Calculated properties

Q: What does CCSD(T) with a fixed core hole on r2SCAN+rVV10 geometries give for a P atom (bonded to 3 Cl) of gaseous phosphorus trichloride (PCl3) (isolated-molecule calculation)?
A: The P 2p3/2 binding energy shift relative to P bonded to 3 H in gas-phase PH$_{3}$ is 2.72 eV.

Task: estimate the r2SCAN with semicore states result for a Zn atom (bonded to 4 O at 1.88 to 2.13 Å) in gallium zinc oxide (amorphous, 1 Ga per 1 Zn) (quenched structure 5, no defects) (remark: such values missed their lab check; a learned potential made the glass).
Answer: ⁶⁷Zn NQCC (C_Q) 30.8 MHz

Q: What does LAK on r2SCAN geometries give for an O atom (bonded to 1 Ga and 2 Zn at 1.85 to 1.96 Å) in amorphous In-Ga-Zn-O (In:Ga:Zn = 1:3:6) (quenched structure 7, no defects) (remark: such values missed their lab check; a learned potential made the glass)?
A: The ¹⁷O quadrupole coupling constant (C_Q) is 5.05 MHz.

Q: What does HSE06-D3(BJ)//r2SCAN+rVV10 give for the etch step (*Ge)2(*GeH)Ge(OH) + H2O(g) → (*Ge)(*GeH)Ge(OH)2 + *GeH (H2O breaking the Ge-Ge back bond) on Ge(100)-(2×1), with one H on each dimer atom (1.28 nm² cell) (remark: r2SCAN+rVV10 missed its lab check on barriers)?
A: The E(TS) − E(adsorbed reactants) is 1.80 eV, the transition-state energy relative to the separated reactants is 1.34 eV and the energy barrier for the reverse reaction is 0.78 eV.

Task: estimate the r2SCAN+rVV10//rev-vdW-DF2 result for CH$_{3}$Cl on the θ-CuAl$_{2}$(101) surface terminated by Al and Cu (remark: the same calculation in rev-vdW-DF2 missed its lab check on binding energies).
Answer: harmonic ΔG$_{ads}$ at 200 °C, 10 Pa 0.72 eV, harmonic ΔG$_{ads}$ at 300 °C, 10 Pa 0.92 eV and harmonic ΔG$_{ads}$ at 400 °C, 10 Pa 1.11 eV

Q: What does harmonic transition-state theory on r2SCAN+rVV10//rev-vdW-DF2 give for the reaction Ni(EtCp)* → Ni(cyclo[C(CHCH3)CHCHCHCH])* + H* on Ni/Si-terminated NiSi(010) (axes b < a < c) (remark: the same calculation in rev-vdW-DF2 missed its lab check on barriers; a bond is so stretched that an adsorbate may be little more than its pieces; the barrier may be too low, as DFT didn't follow the whole path)?
A: The log10 of the backward rate constant in site⁻¹ s⁻¹ at 300 °C and unit coverages is 2.1.

Q: What does r2SCAN+rVV10//rev-vdW-DF2 give for the reaction Rh(CH2CHCHCH2)(Cp)* → Rh(cyclo[CCHCHCHCH])(CH2CHCHCH2)* + H* on Rh(211) precovered with 11.2 H per nm² (1.78 nm² cell) (remark: the same calculation in rev-vdW-DF2 missed its lab check on clean surfaces' barriers; the slab's lower magnetic state isn't used)?
A: The activation energy from the adsorbed reactant is 0.53 eV and the energy of the activated complex relative to the reactant in the gas phase is -2.93 eV.

Task: estimate the r2SCAN+rVV10 result for a C atom (in C4H13N2OTi; bonded to 3 H and N; one of 4 alike) of the adsorbed product of the step O-Ti(NMe2)3* + OH → O-Ti(NMe2)2(OH)* + NMe2 (earlier: Ti(NMe2)4 binds at O-H and loses NMe2 as HNMe2) on OH-terminated anatase TiO$_{2}$(001) (4.7 terminal OH nm⁻²) (coverage 0.78 × 10¹⁴ cm⁻²) (remark: the real surface's full reconstruction is left out; the product may have lower forms).
Answer: distance from C to its nearest bonded H neighbour 1.09 Å, longest C–H bond length 1.10 Å, internuclear distance of the carbon-nitrogen bond 1.45 Å and height above the topmost non-hydrogen atom of the adsorbate-free surface 2.1 Å

Q: What does r²SCAN give for Ga at an interstitial site in calcium fluoride (CaF$_{2}$) [Fm$\bar{3}$m] (ground-state configuration along the migration path) (remark: a rival form or path lies close; not checked against measurements)?
A: The V$_{rel}$ (q = +1, E$_{F}$ = VBM) is 20.5 Å3 and the relaxation volume for q = +1, E$_{F}$ at the CBM is 31.3 Å3.

Q: What does PBE0-D3(BJ)/SMD//B3LYP-D4 give for H$_{3}$PO$_{4}$-mediated Si–N bond scission in the SiCN model cluster SiF$_{3}$-NHSi(CH$_{3}$)$_{3}$ in water (3 extra explicit H2O, [etchant] = 1 M, associative pathway) (remark: this method missed its lab check; no saddle was found, so a constrained structure stands in for it)?
A: The free-energy difference at 25 °C (fifth transition state, with Si–N cleavage, minus separated reactants) is 31.8 kJ/mol.

Task: estimate the r²SCAN result for a Zn atom (bonded to 4 O; 3.09 Å from the defect) at interstitial H (charge +1; as a hydroxyl; nearest metals Zn at 2.4 Å, Ga at 2.5 Å, Zn at 2.6 Å, Ga at 2.6 Å and Zn at 2.8 Å) in gallium zinc oxide (amorphous, 1 Ga per 5 Zn) (remark: such values missed their lab check; a learned potential made the glass).
Answer: ⁶⁷Zn NQCC (C_Q) -11.8 MHz and electric field gradient asymmetry parameter 0.47

Q: What does PBEsol on HSE06 geometries give for substitutional Cr on the Sn site in cassiterite (tin dioxide) (charge +2, spin 1, about C2v symmetry, nucleus: Sn with 6 O at 2.02 to 2.24 Å, 3.58 Å from the atom with the most spin, mean of 2 alike)?
A: The Voronoi atomic spin population ρ is 0.001 electrons.